DFT results

| crystal | case | method | remark | result |
|---|---|---|---|---|
| the reaction SiBr3CH3* → SiBr2CH3* + Br* on Si-terminated tetragonal WSi2(112) | - | RPBE//rev-vdW-DF2 | the reactant is unbound in this method, so this means little | intrinsic activation energy of the surface step, from the adsorbed reactant 0.73 eV |
| gas-phase dissociation PMe2(OSiMe3) → PMe(OSiMe3) + CH3 | - | PBE0-D3(BJ)//ωB97X-D3(BJ) | not checked against measurements | energy required to break the bond at T = 0 K 2.98 eV |
| reaction WOI<sub>2</sub>(g) + e⁻ → WI<sub>2</sub>⁻(g) + O(g) | - | B2GP-PLYP-D3(BJ)//ωB97X-D3(BJ) | not checked against measurements | thermochemical threshold at 0 K 5.67 eV |
| 4H-SiC | N–F defect pair (N<sub>C</sub>–F<sub>i</sub>), 4H polytype, charge 0, on the C site with 4 Si at 1.89 Å, atom: F with 3 Si at 1.80 to 1.98 Å, 1 N at 2.21 Å and 4 C at 2.26 to 2.29 Å, part of the defect | HSE06 ΔSCF on r2SCAN geometries | such values missed their lab check, which had only other elements | F 1s core-level shift with respect to F_C in the +1 charge state -1.75 eV |
| amorphous indium gallium zinc oxide with an atomic ratio of In:Ga:Zn = 2:1:1 | O atom (neighbours Ga at 1.84 Å (which has 3 O), Ga at 1.85 Å (4 O), In at 2.32 Å (5 O); 2.38 Å from the defect) at an O vacancy holding one H (charge -1; as H on metal; the missing O was bonded to 1 In, 1 Ga and 2 Zn; nearest metals In at 1.8 Å, Zn at 2.0 Å, Zn at 2.3 Å, Ga at 2.7 Å and Ga at 3.5 Å) | LAK on r2SCAN geometries | such values missed their lab check; a learned potential made the glass; it may ionize in a larger cell; metals trap two of the electrons, and in HSE06 such forms are almost never as stable as charge +1 | ¹⁷O NMR quadrupolar coupling parameter C_Q 4.05 MHz; EFG asymmetry parameter η 0.49 |
| α-cristobalite SiO2(101) with 4.9 single silanols per nm² | surface O atom (bonded to H and Si, and to Al of the adsorbate; level with the adsorbate-free surface's top heavy atom) beside intact adsorbed AlMe, coverage 0.61 per nm² | HSE06 ΔSCF on r2SCAN+rVV10 geometries | its lab check passed, but had no case like this | O 1s core ionization energy (relative to the vacuum level of the surface with no adsorbate, calibrated using one experimental peak) 539.01 eV; O 1s BE shift from the substrate signal 1.06 eV |
| clean TiN (100) facet | MoO2Br2 adsorbed on a full inhibitor layer of bis(dimethylamino)dimethylsilane (bound by SiMe2(NMe2)2 → SiC4H12N* + C2H6N*; 1.1 per nm²), less one molecule per cell,, 1.78 nm² cell | rev-vdW-DF2//r2SCAN+rVV10 | not checked against measurements; its electronic state is in doubt | adsorption energy of the intact molecule, negative when bound -4.35 eV |
| the gas-phase ion-pair formation e⁻ + RuHF3 → RuHF2⁺ + F⁻ + e⁻ | - | CCSD(T)//ωB97X-D3(BJ) | not checked against measurements; a ground state's spin is unsure | thermochemical threshold at 0 K 10.42 eV |